Simulation summary

We ran DFT (PBEsol) on BaFe2PbO6 in P4/mmm (-2.4% biaxial strain in the (001) plane, other dimensions held) and found that its mean nearest-neighbour (NN) spacing is 2.050 Å, its d_min(Ba–first shell) is 2.668 Å and its first-shell Ba bond distance (max.) is 2.727 Å.
We ran DFT (PBEsol) on Pb₂AsTaO₆ in Amm2 (uniaxially strained by +2% along [001], zero transverse strain) and found that its mean nearest-neighbour (NN) spacing is 1.956 Å, its d_min(As–first shell) is 1.792 Å and its first-shell As bond distance (max.) is 1.792 Å.
When SnBaO₂ in P4/nmm (same cell size and shape as PbSnO₂) is calculated with rev-vdW-DF2, the mean nearest-neighbour (NN) spacing is 2.282 Å and the mean bond length between the Ba site and its 4 nearest neighbours is 2.387 Å.
When GeSi₅C₆ in P3m1 (same cell size and shape as SnSi₅C₆) is calculated with DFT (PBEsol), the mean nearest-neighbour (NN) spacing is 1.929 Å and the mean bond length between the Ge site and its 4 nearest neighbours is 1.980 Å.
When AlIr₄Ti in F4̄3m (same cell size and shape as TiCo₄Al) is calculated with r2SCAN meta-GGA, the mean nearest-neighbour (NN) spacing is 2.438 Å and the mean bond length between the Ir site and its 6 nearest neighbours is 2.308 Å.
We ran DFT (PBEsol) on a sheet of ReSSe and found that its mean nearest-neighbour (NN) spacing is 2.420 Å, its thickness between the outermost atoms is 3.394 Å, its lattice constant a is 3.060 Å, its lattice parameter b is 5.785 Å and its mean bond length between the Re site and its 6 nearest neighbours is 2.462 Å.
When Th₂SbPTe₂ in P4̄m2 (same cell size and shape as Th₂AsPTe₂) is calculated with r2SCAN meta-GGA, the mean nearest-neighbour (NN) spacing is 3.121 Å and the mean bond length between the Sb site and its 8 nearest neighbours is 3.069 Å.
We ran DFT (PBEsol) on HfC in Fm-3m (on the lattice of TiC) and found that its mean nearest-neighbour (NN) spacing is 2.147 Å and its mean bond length between the Hf site and its 6 nearest neighbours is 2.147 Å.
We ran r2SCAN meta-GGA on BaSr2Ge3O9 in P4/mmm (+4.5% biaxial strain in the (110) plane, other dimensions held) and found that its mean nearest-neighbour (NN) spacing is 2.126 Å, its d_min(Ba–first shell) is 2.720 Å and its first-shell Ba bond distance (max.) is 2.892 Å.
We ran DFT (PBE) on Ti₃ZrHf₂H₆ in Pm (uniaxially strained by +2.4% along [001], zero transverse strain) and found that its mean nearest-neighbour (NN) spacing is 1.936 Å, its d_min(H–first shell) is 1.887 Å and its first-shell H bond distance (max.) is 2.416 Å.
When ScGa₅N₆ in Cm (same cell size and shape as Ga₅AlN₆) is calculated with DFT (PBEsol), the mean nearest-neighbour (NN) spacing is 1.919 Å and the mean bond length between the Sc site and its 4 nearest neighbours is 2.020 Å.
We ran DFT (PBEsol) on a free-standing 2D crystal of ZrSeTe (biaxial in-plane strain ε = -1.5%) and found that its mean nearest-neighbour (NN) spacing is 2.731 Å, its thickness between the outermost atoms is 3.444 Å, its d_min(Te–first shell) is 2.898 Å and its first-shell Te bond distance (max.) is 2.898 Å.
We ran PBE+D3(BJ) on TaSe₂ in R3̄m (same cell size and shape as TaS₂) and found that its mean nearest-neighbour (NN) spacing is 2.560 Å and its mean bond length between the Se site and its 3 nearest neighbours is 2.560 Å.
We ran DFT (PBE) on Ge₃C in P3m1 (+2.25% shear deformation between [112̄0] and [11̄00]) and found that its mean nearest-neighbour (NN) spacing is 2.164 Å, its d_min(C–first shell) is 2.007 Å and its first-shell C bond distance (max.) is 2.216 Å.
When Hf2Mo3C5 in R-3m (+3% biaxial strain in the (0001) plane, other dimensions held) is calculated with DFT (PBEsol), the mean nearest-neighbour (NN) spacing is 2.239 Å, the d_min(C–first shell) is 2.185 Å and the first-shell C bond distance (max.) is 2.317 Å.
We ran DFT (PBEsol) on ZnGa2SiO6 in P4/mmm (on the lattice of ZnIn2SiO6) and found that its mean nearest-neighbour (NN) spacing is 1.931 Å and its mean bond length between the Ga site and its 12 nearest neighbours is 2.637 Å.
We ran DFT (PBEsol) on Zr2C in R-3m (on the lattice of Ti2C) and found that its mean nearest-neighbour (NN) spacing is 2.152 Å and its mean bond length between the Zr site and its 3 nearest neighbours is 2.152 Å.
When Ga₂S₂Te in I4₁md ((001) biaxial strain, ε∥ = +3.6%, ε⊥ = 0) is calculated with DFT (PBEsol), the mean nearest-neighbour (NN) spacing is 2.362 Å, the d_min(Ga–first shell) is 2.306 Å and the first-shell Ga bond distance (max.) is 2.586 Å.
We ran DFT (PBE) on Ti4CrC5 in R-3m (-1.5% biaxial strain in the (0001) plane, other dimensions held) and found that its mean nearest-neighbour (NN) spacing is 2.106 Å, its d_min(Cr–first shell) is 2.054 Å and its first-shell Cr bond distance (max.) is 2.054 Å.
We ran DFT-LDA on Cr3MoO12 in Cmmm (on the lattice of W3MoO12) (remark: doubtful) and found that its mean nearest-neighbour (NN) spacing is 1.804 Å and its mean bond length between the Cr site and its 6 nearest neighbours is 1.885 Å.
When InBN₂ in P3m1 (same cell size and shape as GaBN₂) is calculated with r2SCAN meta-GGA, the mean nearest-neighbour (NN) spacing is 1.611 Å and the mean bond length between the In site and its 4 nearest neighbours is 1.954 Å.
We ran DFT (PBE) on a free-standing 2D crystal of Bi₂Se₂Te (biaxial in-plane strain ε = -1%) and found that its mean nearest-neighbour (NN) spacing is 2.957 Å, its thickness between the outermost atoms is 7.384 Å, its d_min(Te–first shell) is 3.254 Å and its first-shell Te bond distance (max.) is 3.254 Å.
When chalcopyrite CdSiP₂ (same cell size and shape as CdSiAs₂) is calculated with DFT (PBEsol), the mean nearest-neighbour (NN) spacing is 2.419 Å and the mean bond length between the P site and its 4 nearest neighbours is 2.498 Å.
When BeHgCdTe₃ in P3m1 (uniaxially strained by +1.5% along [11̄00], zero transverse strain) is calculated with DFT (PBE), the mean nearest-neighbour (NN) spacing is 2.664 Å, the d_min(Te–first shell) is 2.428 Å and the first-shell Te bond distance (max.) is 2.848 Å.
We ran r2SCAN+rVV10 on Pb₃Si₄C₃Ge₄ in R3m (same cell size and shape as Sn₃Si₄C₃Ge₄) and found that its mean nearest-neighbour (NN) spacing is 2.214 Å and its average Pb-site bond length (first coordination sphere) is 2.976 Å.
When GeSiO₄ in F4̄3m (same cell size and shape as HfSiO₄) is calculated with DFT (PBE), the mean nearest-neighbour (NN) spacing is 1.742 Å and the mean bond length between the Ge site and its 4 nearest neighbours is 1.860 Å.
We ran DFT (PBEsol) on TiZnCdSe₄ in I4̄ ((001) biaxial strain, ε∥ = +3%, ε⊥ = 0) and found that its mean nearest-neighbour (NN) spacing is 2.456 Å, its d_min(Se–first shell) is 2.410 Å and its first-shell Se bond distance (max.) is 2.652 Å.
When ScAlO3 in R3c (+2% uniaxial strain along [1-100], other dimensions held) is calculated with r2SCAN meta-GGA, the mean nearest-neighbour (NN) spacing is 1.921 Å, the d_min(Al–first shell) is 1.876 Å and the first-shell Al bond distance (max.) is 2.000 Å.
When RbCsCl₂ in P4/mmm ((001) biaxial strain, ε∥ = +2%, ε⊥ = 0) is calculated with DFT (PBE), the mean nearest-neighbour (NN) spacing is 3.582 Å, the d_min(Cl–first shell) is 3.560 Å and the first-shell Cl bond distance (max.) is 4.263 Å.
We ran r2SCAN+D3(BJ) on CuBr₂ in C2/m ((001) biaxial strain, ε∥ = +1.6%, ε⊥ = 0) and found that its mean nearest-neighbour (NN) spacing is 2.419 Å, its d_min(Br–first shell) is 2.419 Å and its first-shell Br bond distance (max.) is 2.419 Å.
When Al₄PtCoNi₂ in P4/mmm (same cell size and shape as Ru₂CoPtAl₄) is calculated with r2SCAN meta-GGA, the mean nearest-neighbour (NN) spacing is 2.545 Å and the mean bond length between the Ni site and its 14 nearest neighbours is 2.724 Å.
We ran DFT (PBEsol) on Al₂ScN₃ in Immm (same cell size and shape as GaAl₂N₃) and found that its mean nearest-neighbour (NN) spacing is 2.000 Å and its mean bond length between the Sc site and its 6 nearest neighbours is 2.107 Å.